DFT results

| compound | space group | case | method | remark | top optical phonon [cm⁻¹] |
|---|---|---|---|---|---|
| PtS$_4$Sn | No. 74 | - | PET-OMAD-S (machine-learned potential) | without LO-TO splitting | 329 |
| V3Hg | Pm-3n | - | SevenNet-0 (machine-learned potential) | without LO-TO splitting | 188 |
| AuCa$_2$Pd | No. 225 | biaxial ε$_∥$ = -1%, (110) plane | PET-OMat-S (machine-learned potential) | without LO-TO splitting | 208 |
| Cs$_2$HgNa$_2$Sb$_2$ | No. 166 | - | r2SCAN meta-GGA | without LO-TO splitting | 194 |